Q: What does PET-OMat-S (machine-learned potential) give for SnGeSe4 (P-42c, no. 112) (remark: without LO-TO splitting)?
A: The highest zone-center phonon frequency is 289 cm-1.